According to HSE06, Ca2ScRuO6 (C2/m) has a mean bond length between the Ca site and its 12 nearest neighbours of 2.783 Å.
At the r2SCAN level, Ca2WTiO6 (C2/m) shows a mean bond length between the Ca site and its 12 nearest neighbours of 2.751 Å.
According to r2SCAN, BaCaTi2O6 (Cm) has a mean bond length between the Ca site and its 12 nearest neighbours of 2.751 Å.